Computed values

When HfSnS₄ (Cm) is calculated with r2SCAN+D3(BJ), the average volume per atom is 22.8 Å³ per atom.
We ran rVV10 on ZnSc₂Hf (P4/mmm) and found that its average volume per atom is 21.0 Å³ per atom.
When Pt₃AuInSn (P3m1) is calculated with LDA (remark: doubtful: it includes the strain energy of another functional's geometry), the formation energy from the elements is -0.30 eV per atom.
We ran r2SCAN on YTiNbIr₂ (I-4m2) and found that its electrical resistivity at 300 K is 26.5 μΩ-cm.
We ran revTPSS on ordered Al₀.₅In₁.₅SnS (C2) (remark: doubtful: it includes the strain energy of another functional's geometry) and found that its formation energy from the elements is -0.17 eV per atom.
When InAlPAs (R3m) (+2% biaxial strain in the (0001) plane) is calculated with r2SCAN, the computed electronic band gap is 1.49 eV.
We ran HSEsol on YTa2Rh3 (P4/mmm) and found that its frequency of the lowest Γ-point optical mode (negative values denote imaginary frequencies) is 58.49 cm⁻¹.
When Rh₂PtIn (P4/mmm) is calculated with r2SCAN, the formation energy from the elements is -0.28 eV per atom.